Task: estimate the r2SCAN ΔSCF on r2SCAN+rVV10 geometries result for a surface Ta atom (bonded to H and 5 N; 0.7 Å below the adsorbate-free surface's top heavy atom; one of 2 alike) beside intact adsorbed B2H6 on bare cubic TaN(100), distorted (coverage 0.65 per nm²) (remark: its lab check passed, but had no case like this; the thin slab distorts; the surface is metastable, as it has a lower form; the slab is probably too thin, so it may be 0.4 eV off; at best metastable, as a reacted form is lower).
Answer: binding energy offset of the tantalum 4f7/2 photoemission peak from the substrate's own peak -0.17 eV, Ta 4f7/2 BE shift from the substrate line (initial-state part only) -0.27 eV and final-state (screening) contribution to the Ta 4f7/2 binding energy shift from the substrate line 0.10 eV

Task: estimate the r2SCAN ΔSCF on r2SCAN+rVV10 geometries result for a Ta atom (in C12H29N3Ta; bonded to 3 N, and to N of the surface) of the adsorbed product of the step N-H* + Ta(NtBu)(NEt2)3 → N-Ta(NtBu)(NEt2)2* + HNEt2 on β-Si3N4(0001) with 6.0 NH2 and 6.0 NH per nm² (coverage 0.67 per nm²) (remark: not checked against measurements; the product may have lower forms; less sure for a transition metal in a compound).
Answer: core-level Ta 4f7/2 binding-energy shift (relative to Ta bonded to 4 N in gaseous Ta(NtBu)(NEt2)3) -0.57 eV, initial-state part of the Ta 4f7/2 shift (relative to Ta bonded to 4 N in gaseous Ta(NtBu)(NEt2)3) 0.18 eV and final-state (screening) part of the Ta 4f7/2 shift (relative to Ta bonded to 4 N in gaseous Ta(NtBu)(NEt2)3) -0.75 eV